DFT results

Formula	Symmetry	System	Theory	Remark	Result
bare MgO(100)	-	intact adsorbed Zr(NMe2)4, coverage 0.71 per nm²	r²SCAN on r²SCAN+rVV10 geometries	-	adsorbate-induced vacuum level shift relative to the adsorbate-free surface -0.06 eV
surface reaction SiH2Cl2* → SiHCl2* + H* on the (100) face of δ-Ni2Si (lattice axes ordered b < a < c) with Ni termination and 22.9 preadsorbed Ni per nm²	-	simulation cell of 1.05 nm² in the surface plane	optB88-vdW//rev-vdW-DF2	the same calculation in rev-vdW-DF2 missed its lab check on clean surfaces' barriers; the saddle is mainly another motion than the bond's breaking; it binds differently on the clean surface	ΔEa,app (covered − clean), with gas-phase reference states 0.69 eV
post-reaction complex for the gas-phase ligand metathesis Ta(CH3)2Cl3 + Al(CH3)3 → Ta(CH3)3Cl2 + Al(CH3)2Cl	-	spin-zero state	ωB97X-D3(BJ)	-	molar entropy at 298 K and 1 bar referenced to the isolated reactants -192.1 J/(mol K); length of the extra chlorine-aluminum bond connecting the two reaction partners 2.29 Å; Cl-Al Mayer bond order (extra bond between the reactants) 0.62; Hirshfeld partial charge summed over the first reactant's atoms 0.09 e
MFM capacitor at V = 0 (film: Pca21 Hf0.5Zr0.5O2 (001), both electrodes: Mo (110))	-	t = 8 cation planes, ordered alloy, bcc Mo lattice-matched to the film by strain, abrupt single-domain model, P counted from cubic fluorite and pointing bottom to top, interstitial H between planes 4 and 5 (cation planes, from the bottom), one per 79 Å² of interface, uncharged cell	PBEsol with a finer k-mesh on r²SCAN+rVV10 geometries	not checked against measurements; includes a change in the film far from the defect	defect formation energy of the additional H, from H2 at 0 K, without corrections 1.03 eV
Fe on Ga's site with added H near the interface of Al2O3 on GaN(0001)	-	Al2O3/GaN interface 1, gallium-polar (0001) orientation of the GaN, 3.4 Å into the GaN	r2SCAN meta-GGA	one site in one model; not checked against measurements	binding energy of H relative to a free H atom (positive if bound), charge state 0 before and after binding 1.73 eV; E_bind(H) (isolated-atom reference, exothermic positive, EF at midgap of GaN) 1.73 eV; H removal energy referenced to the free atom at EF = Ev + Eg of GaN (positive if bound) 1.73 eV
the reaction AlH3(N(CH3)3)* → AlH2(N(CH3)3)* + H* on Al-terminated θ-CuAl2(001) precovered with 0.5 iPr-amd per nm²	-	1.83 nm² cell, iPr-amd: N,N'-diisopropylacetamidinate	optB88-vdW//rev-vdW-DF2	the same calculation in rev-vdW-DF2 missed its lab check on clean surfaces' barriers	intrinsic activation energy of the surface step, from the adsorbed reactant 0.70 eV; apparent activation barrier, referenced to the gas-phase reactant -0.95 eV
amorphous 1:3:2 indium-gallium-zinc oxide	-	Zn atom (bonded to 4 O; 2.57 Å from the defect) at interstitial H (charge +1; as a hydroxyl; nearest metals Ga at 2.4 Å, Zn at 2.6 Å, Ga at 2.7 Å, Ga at 2.9 Å and Zn at 3.0 Å)	HSE06 on r²SCAN geometries	such values missed their lab check; a learned potential made the glass	C_Q (e²qQ/h) of ⁶⁷Zn 17.0 MHz
amorphous In-Ga-Zn oxide (In:Ga:Zn = 3:2:1)	-	O atom (bonded to 2 In and 1 Ga; 2.68 Å from the defect) at an O vacancy holding one H (charge +1; as H on metal; the missing O was bonded to 1 In and 2 Ga; nearest metals Ga at 1.7 Å, Ga at 2.1 Å, In at 2.5 Å, Ga at 3.0 Å and Zn at 3.6 Å)	r2SCAN meta-GGA	such values missed their lab check; a learned potential made the glass	¹⁷O QCC (C_Q) 5.39 MHz; electric-field-gradient (EFG) asymmetry η 0.25
non-crystalline ZrO2 layer over a non-crystalline SiO2 underlayer	-	O vacancy (charge +2; 2.8 Å into the amorphous ZrO2 from the interface; nearest its centre are O at 1.6 Å, O at 1.6 Å and Zr at 1.6 Å) in a stack	PBEsol on HSE06 geometries	atoms' shifts narrowly missed their lab check; one small model of the interface; includes a wider rearrangement of the stack; atoms move off their sites	defect-induced initial-state O 1s core-level shift for one atom 3.0 Å from the defect center -0.09 eV; defect-induced initial-state O 1s core-level shift for one atom 3.1 Å from the defect center 0.47 eV; initial-state O 1s core-level shift (CLS) in binding energy due to the defect for a single atom at 3.2 Å from its centre (3rd highest in value of 3 inequivalent sites there) 0.27 eV; initial-state O 1s core-level shift (CLS) in binding energy due to the defect for a single atom at 3.2 Å from its centre (2nd highest in value of 3 inequivalent sites there) 0.58 eV; initial-state ΔBE(O 1s) due to the defect (single atom, highest ΔBE of 3 site types 3.2 Å from defect center) 0.82 eV; defect-induced initial-state Zr 3d core-level shift for one atom 3.2 Å from the defect center 0.19 eV
rutile SnO2	P42/mnm	Re on Sn's site, net spin 2 μB at charge +1 and 3 μB at charge 0	HISS	such values missed their lab check	full width at half maximum of the emission band at 0 K for hole capture at charge 0 0.55 eV
reaction HfCp2NCl* → HfCp2N* + Cl* on Hf/N-terminated HfN(100)	-	-	r²SCAN+rVV10//rev-vdW-DF2	the same calculation in rev-vdW-DF2 missed its lab check	intrinsic activation energy of the surface step, from the adsorbed reactant 0.92 eV
a-In-Ga-O (cation ratio In:Ga = 1:5)	-	O atom (bonded to 1 In and 2 Ga; 3.31 Å from the defect) at an O vacancy holding one H (charge +1; as H on metal; the missing O was bonded to 1 In and 2 Ga; nearest metals Ga at 1.7 Å, In at 2.2 Å, Ga at 2.8 Å, Ga at 3.0 Å and Ga at 3.3 Å)	r2SCAN meta-GGA	such values missed their lab check; a learned potential made the glass; includes a lasting rearrangement of the glass; the sign means little, as η is near 1	¹⁷O QCC (C_Q) 5.11 MHz; electric-field-gradient (EFG) asymmetry η 0.91